We ran DFT-PBEsol on SrReF6 (R-3m) (cell parameters taken from BaReF6) (remark: doubtful) and found that its CBM effective mass is 5.12 m_0.
We ran DFT-PBEsol on LuScCu2O2Se2 (P4mm) (-3% [110] uniaxial strain) (remark: doubtful) and found that its CBM effective mass is 1.15 m_0.